Within r2SCAN meta-GGA, tetragonal FePd₄ in I4/m, #87 is found to have a magnetic moment of 0.9 μB per atom. Within r2SCAN meta-GGA, orthorhombic BaSbO₂I in Cmcm, #63 is found to have a magnetic moment of 0.0 μB per atom. The (10-12) surface of MnCoCuGe2 in P3m1 was studied in r2SCAN meta-GGA, where its surface energy equals 1.2 J/m². Nb3AlC2 in P63/mmc was studied in GGA-PBEsol, where its magnetic moment equals 0.0 μB per atom. Within r²SCAN+rVV10, Rb2AgVS4 in Fddd is found to have a formation energy of -1.1 eV per atom. Within r2SCAN meta-GGA, orthorhombic K₂Cu₂Te₅ in Cmcm, #63 is found to have a shear modulus of 15.1 GPa and a Young's modulus of 38 GPa. Within r²SCAN, Reuss's bound at 300 K, FeCo4 in I4/m is found to have a Reuss bulk modulus at 300 K by r2SCAN of 194.1 GPa. A (110)-oriented surface of chalcopyrite CdSiSb₂ was studied in r²SCAN+rVV10, where its surface energy equals 0.6 J/m². Within HSE06 hybrid DFT, monoclinic Sc₂MoO₄(TeO₃)₂ in P2₁/c, #14 is found to have a computed band gap of 4.1 eV. orthorhombic BaAl₄S₇ in Pmn2₁, #31 was studied in diffusion Monte Carlo on cohesion (with LDA's fixed nodes, against r²SCAN+rVV10), where its correction by diffusion Monte Carlo to the cohesive energy equals -0.17 eV per atom. anti-K2NiF4-type Ca₄As₂O was studied in r²SCANh, where its computed least direct gap equals 2.33 eV, its density equals 3.42 g/cm³ and its energy above competing phases equals -53 meV/atom. The (112) surface of Ta5GaB2 in I4/mcm was studied in r2SCAN meta-GGA, where its surface energy equals 3.2 J/m².